Calculated properties

| Formula | Case | Theory | Remark | ε(+1/-1) relative to the valence band maximum of bixbyite In2O3 [eV] |
|---|---|---|---|---|
| H at an interstitial site near the interface between (001)-oriented bixbyite In2O3 and an amorphous Al2O3 overlayer | bixbyite In2O3, 1.3 Å from interface 2, O CN = 1 at q = +1, In CN = 1 at q = -1 | HISS | one site in one model; one charge is only metastable; its depth differs with its charge; the same calculation in HSE06 missed its lab check | 4.52 |